Q: What does transition-state theory on HSE06-D3(BJ)//r²SCAN+rVV10 give for the reaction O-H* + RuCpEt(CO)2 → O-RuEt(CO)2* + CpH (RuCpEt(CO)2 = dicarbonyl(cyclopentadienyl)(ethyl)ruthenium) at a full inhibitor layer of (dimethylamino)trimethylsilane (bound by SiMe3(NMe2) + H* → SiC3H9* + C2H7N; 2.8 per nm²) on amorphous SiO2 with 4.1 OH per nm² (1.45 nm² cell, gas at 10 Pa) (remark: not checked against measurements; a higher saddle may lie on the way; an unconfirmed saddle; one patch of a glass that a learned potential made; the slab has a lower form; with estimated vibrations)?
A: The E$_{a}$(from adsorbed state, 250 °C) in the Arrhenius rate law is 3.30 eV, the log10 of the forward rate constant from the adsorbed state (s⁻¹) at 250 °C is -19.8, the log10 of the back-reaction rate constant in s⁻¹ at 250 °C is 8.5 and the log10 of the fraction of impinging molecules that react at 250 °C is -32.9.

Q: What does transition-state theory on rev-vdW-DF2//r²SCAN+rVV10 give for the reaction Ru(EtCp)2 → C14H17Ru* + H* (by C-H scission; Ru(EtCp)2 = bis(ethylcyclopentadienyl)ruthenium) at a full inhibitor layer of methanethiol (bound by MeSH → CH3S* + ½ H2; 6.3 per nm²) on bare (0001) face of ruthenium (in-plane cell area 1.57 nm², pressure of the gas 10 Pa) (remark: not checked against measurements; a spectator ligand has slipped on or left its metal; the inhibitors move aside, over an unknown barrier; with estimated vibrations)?
A: The E$_{a}$(from adsorbed state, 250 °C) in the Arrhenius rate law is 3.23 eV, the log10 of the forward rate constant from the adsorbed state (s⁻¹) at 250 °C is -18.3, the log10 of the back-reaction rate constant in s⁻¹ at 250 °C is 11.4 and the log10 of the fraction of impinging molecules that react at 250 °C is -33.1.

Task: estimate the transition-state theory on r²SCAN+rVV10 result for the reaction [C5H13O2Si]* + Ru(tmm)(CO)3 → [C5H13O2Si]Ru(tmm)(CO)2* + CO (Ru(tmm)(CO)3 = tricarbonyl(trimethylenemethane)ruthenium) at a full inhibitor layer of trimethoxy(propyl)silane (bound by Si(nPr)(OMe)3 + H* → SiC5H13O2* + CH4O; 1.8 per nm²) on TiN(111), with a full layer of O in the places of the next N, and H on one O in three (1.62 nm² cell, gas at 10 Pa) (remark: not checked against measurements; with estimated vibrations).
Answer: E$_{a}$(from adsorbed state, 250 °C) in the Arrhenius rate law 2.09 eV, log10 of the pre-exponential factor for the reaction from the adsorbed state in s⁻¹ at 250 °C 13.3, log10 of the forward rate constant from the adsorbed state (s⁻¹) at 250 °C -6.8, log10 of the back-reaction rate constant in s⁻¹ at 250 °C 9.0, k$_{B}$ T² d ln k$_{des}$/dT for the gaseous product at 250 °C 0.20 eV and log₁₀ of the Arrhenius prefactor for desorption of the gaseous reaction product, in s⁻¹, at 250 °C 13.8

Q: What does transition-state theory on rev-vdW-DF2//r²SCAN+rVV10 give for the reaction MoCl5 → MoCl4* + Cl* at a full inhibitor layer of trimethoxy(propyl)silane (bound by Si(nPr)(OMe)3 → SiC5H13O2* + CH2O* + ½ H2; 2.0 per nm²) on bare (110) face of tungsten (in-plane cell area 1.48 nm², pressure of the gas 10 Pa) (remark: not checked against measurements; an unconfirmed saddle; the reference layer relaxed to a lower form; with estimated vibrations)?
A: The E$_{a}$(from adsorbed state, 400 °C) in the Arrhenius rate law is 0.85 eV, the log10 of the forward rate constant from the adsorbed state (s⁻¹) at 400 °C is 6.9, the log10 of the back-reaction rate constant in s⁻¹ at 400 °C is 9.9 and the log10 of the site-normalized forward reaction rate in s⁻¹ at 400 °C, treating the reaction as irreversible is 4.1.

Task: estimate the transition-state theory on optB88-vdW//r²SCAN+rVV10 result for the reaction Ru(chd)(CO)3 → RuC9H8O3(NH2)* (in which the surface's Si-N bond parts, with what it took from the surface in brackets; Ru(chd)(CO)3 = tricarbonyl(1,3-cyclohexadiene)ruthenium) at a full inhibitor layer of acetic acid (bound by AcOH + NH2* → C2H3O2* + NH3; 4.3 per nm²), less one molecule per cell, on NH$_{2}$/NH-terminated amorphous Si$_{3}$N$_{4}$ (4.3 NH$_{2}$/nm², 4.3 NH/nm²) (in-plane cell area 1.16 nm², pressure of the gas 10 Pa) (remark: not checked against measurements; its edge-sharing tetrahedra may be unusually reactive; one patch of a glass that a learned potential made; the slab has a lower form; with estimated vibrations).
Answer: E$_{a}$(from adsorbed state, 250 °C) in the Arrhenius rate law 1.45 eV, log10 of the forward rate constant from the adsorbed state (s⁻¹) at 250 °C -3.1, log10 of the back-reaction rate constant in s⁻¹ at 250 °C -1.2 and log10 of the site-normalized forward reaction rate in s⁻¹ at 250 °C, treating the reaction as irreversible -8.7

Task: estimate the transition-state theory on optB88-vdW//r²SCAN+rVV10 result for the reaction O-H* + Ru(tmm)(CO)3 → O-Ru(CO)3(tmm·H)* (Ru(tmm)(CO)3 = tricarbonyl(trimethylenemethane)ruthenium) at a full inhibitor layer of trimethoxy(propyl)silane (bound by Si(nPr)(OMe)3 + H* → SiC5H13O2* + CH4O; 2.5 per nm²), less one molecule per cell, on OH-terminated amorphous HfO$_{2}$ (6.7 OH nm⁻²) (in-plane cell area 1.19 nm², pressure of the gas 10 Pa) (remark: not checked against measurements; one patch of a glass that a learned potential made; with estimated vibrations).
Answer: E$_{a}$(from adsorbed state, 250 °C) in the Arrhenius rate law 1.30 eV, log10 of the forward rate constant from the adsorbed state (s⁻¹) at 250 °C -0.6 and log10 of the fraction of impinging molecules that react at 250 °C -10.6

Q: What does transition-state theory on ωB97M-V//r²SCAN+rVV10 give for the reaction O-H* + Ru(EtCp)2 → O-Ru(EtCp)* + EtCpH (Ru(EtCp)2 = bis(ethylcyclopentadienyl)ruthenium) at a full inhibitor layer of (dimethylamino)trimethylsilane (bound by SiMe3(NMe2) + H* → SiC3H9* + C2H7N; 3.0 per nm²), less one molecule per cell, on hydroxylated m-ZrO$_{2}$($\bar{1}$11) with 4.5 × 10¹⁴ bridging OH/cm² (in-plane cell area 1.33 nm², pressure of the gas 10 Pa) (remark: not checked against measurements; with estimated vibrations)?
A: The E$_{a}$(from adsorbed state, 250 °C) in the Arrhenius rate law is 3.63 eV, the log10 of the forward rate constant from the adsorbed state (s⁻¹) at 250 °C is -22.5, the log10 of the back-reaction rate constant in s⁻¹ at 250 °C is 6.6 and the log10 of the fraction of impinging molecules that react at 250 °C is -29.6.

Q: What does transition-state theory on HSE06-D3(BJ)//r²SCAN+rVV10 give for the reaction O-H* + MoCl5 → O-MoCl4* + HCl at a full inhibitor layer of trichloro(propyl)silane (bound by Si(nPr)Cl3 + H* → SiC3H7Cl2* + HCl; 2.7 per nm²) on OH-terminated amorphous Al$_{2}$O$_{3}$ (7.2 OH nm⁻²) (in-plane cell area 1.11 nm², pressure of the gas 10 Pa) (remark: not checked against measurements; one patch of a glass that a learned potential made; the slab has a lower form; with estimated vibrations)?
A: The E$_{a}$(from adsorbed state, 400 °C) in the Arrhenius rate law is 1.28 eV, the log10 of the forward rate constant from the adsorbed state (s⁻¹) at 400 °C is 2.3, the log10 of the back-reaction rate constant in s⁻¹ at 400 °C is 10.5 and the log10 of the fraction of impinging molecules that react at 400 °C is -7.6.

Q: What does transition-state theory on r²SCAN+rVV10 give for the reaction Ta(NMe2)5 → C10H29N5Ta* + H* (by C-H scission; Ta(NMe2)5 = pentakis(dimethylamido)tantalum) on bare (111) face of copper (in-plane cell area 0.88 nm², pressure of the gas 10 Pa) (remark: this method missed its lab check on sticking probabilities; crowded by its periodic images)?
A: The E$_{a}$(from adsorbed state, 250 °C) in the Arrhenius rate law is 0.59 eV, the log10 of the pre-exponential factor for the reaction from the adsorbed state in s⁻¹ at 250 °C is 12.7, the log10 of the forward rate constant from the adsorbed state (s⁻¹) at 250 °C is 7.1, the log10 of the back-reaction rate constant in s⁻¹ at 250 °C is 11.0 and the log10 of the fraction of impinging molecules that react at 250 °C is 0.0.

Q: What does transition-state theory on rev-vdW-DF2//r²SCAN+rVV10 give for the reaction Ru(tmm)(CO)3 → Ru(tmm)(CO)2* + CO (Ru(tmm)(CO)3 = tricarbonyl(trimethylenemethane)ruthenium) at a full inhibitor layer of butanethiol (bound by BuSH + OH* → C4H9S* + H2O; 3.1 per nm²) on OH-terminated amorphous Ta$_{2}$O$_{5}$ (4.7 OH nm⁻²) (in-plane cell area 1.27 nm², pressure of the gas 10 Pa) (remark: not checked against measurements; from a constrained structure, not a true saddle; one patch of a glass that a learned potential made; the slab has a lower form; with estimated vibrations)?
A: The E$_{a}$(from adsorbed state, 250 °C) in the Arrhenius rate law is 1.73 eV, the log10 of the forward rate constant from the adsorbed state (s⁻¹) at 250 °C is -3.9, the log10 of the back-reaction rate constant in s⁻¹ at 250 °C is 11.9 and the log10 of the fraction of impinging molecules that react at 250 °C is -17.2.

Q: What does transition-state theory on optB88-vdW//r²SCAN+rVV10 give for the reaction Ru(EtCp)* + H2 → RuH(EtCp)* + H* (with that H on an atom that held the fragment) on a-TiO$_{2}$ with chemisorbed Ru(EtCp) (OH: 4.1 nm⁻², bound through O, formed from Ru(EtCp)2 + O-H* with EtCpH released) (in-plane cell area 1.46 nm², pressure of the gas 10 Pa) (remark: not checked against measurements; includes a rearrangement of the surface; one patch of a glass that a learned potential made; the adsorbed molecule has a nearly broken bond)?
A: The E$_{a}$(from adsorbed state, 250 °C) in the Arrhenius rate law is 0.60 eV, the log10 of the forward rate constant from the adsorbed state (s⁻¹) at 250 °C is 7.2 and the log10 of the site-normalized forward reaction rate in s⁻¹ at 250 °C, treating the reaction as irreversible is -1.5.

Q: What does transition-state theory on HSE06-D3(BJ)//r²SCAN+rVV10 give for the reaction Ge2H6 → Ge2H5* + H* (with the H going to the surface's N or O, opening one of the surface's Si-N bonds) on a-Si$_{2}$N$_{2}$O with mixed termination (1.7 NH$_{2}$ + 3.4 OH + 3.4 NH per nm²) (in-plane cell area 1.18 nm², pressure of the gas 10 Pa) (remark: r2SCAN+rVV10 missed its lab check on sticking probabilities; an unconfirmed saddle; its edge-sharing tetrahedra may be unusually reactive; one patch of a glass that a learned potential made; the saddle may be that of another motion; the slab has a lower form; with estimated vibrations)?
A: The E$_{a}$(from adsorbed state, 250 °C) in the Arrhenius rate law is 1.56 eV, the log10 of the forward rate constant from the adsorbed state (s⁻¹) at 250 °C is -3.8, the log10 of the back-reaction rate constant in s⁻¹ at 250 °C is 2.0 and the log10 of the site-normalized forward reaction rate in s⁻¹ at 250 °C, treating the reaction as irreversible is -10.7.